DFT results

| formula | symmetry | case | theory | remark | electron-phonon resistivity at 300 K [μΩ cm] |
|---|---|---|---|---|---|
| tetragonal LuRu2Ga2B | P4/mmm | - | r2SCAN | - | 28.8 |
| rhombohedral Ca2MgAl3 | R-3m | - | PBEsol | - | 12.5 |
| trigonal Ti3TaZn2 | P-3m1 | in the Ti3TaSn2 lattice | r2SCAN | doubtful | 227.1 |
| cubic Y2PtPd | Fm-3m | - | PBEsol | - | 12.3 |
| orthorhombic Ta2HfC3 | Immm | in the Ta2TiC3 lattice | PBEsol | - | 11.5 |
| SrAu2AgAl2 | P-3m1 | - | r2SCAN | - | 10.1 |
| hexagonal Sr3ZnMg3Si2 | P-62m | - | PBEsol | - | 63.7 |
| Ni6Zn2C | Fm-3m | - | r2SCAN | - | 14.0 |